Calculated properties

AgSnTeSe4 (space group No. 74) by r2SCAN+rVV10 => resistivity × MFP, worst axis 63.2 ×10⁻¹⁶ Ω m²
Sc3Se (space group No. 82) by DFT-r2SCAN => EFG Vzz (Se) 2.32 ×10²¹ V/m², selenium electric field gradient (EFG) asymmetry parameter 0.59
NaLi2PS4 (space group No. 121) by DFT-HSE06 => calculated band gap 3.6 eV
La4SnAsSe2 (space group No. 10) by r2SCAN+rVV10 => absorption cross section per particle volume (C_abs/V) for a small sphere immersed in water, 400 to 700 nm 14 μm²/μm³, absorption cross section per particle volume (C_abs/V) for a small sphere immersed in water, 700 to 1350 nm 7.8 μm²/μm³
Zn4P6N12Te (space group I-43m) by DFT-r2SCAN => energy spacing of the two uppermost valence bands 0.00 eV
FeNi2Cu (space group No. 139) by DFT-r2SCAN => Fe 3d projected DOS at the Fermi level (states/eV per Fe atom) 0.46, Ni 3d projected DOS at the Fermi level (states/eV per Ni atom) 0.41, Cu 3d projected DOS at the Fermi level (states/eV per Cu atom) 0.14
NiPd4Cu4 (space group I4/mmm) by DFT-r2SCAN => log-log slope of magnetic moment versus volume 1.85, K 172 GPa
CsK4I5 (space group No. 71) by r2SCAN + SOC => hole-band spin splitting 0.00 meV, spin-splitting parameter α of the valence band 0.00 eV Å, conduction-band spin splitting Δc 0.00 meV, conduction-band spin-splitting constant α 0.00 eV Å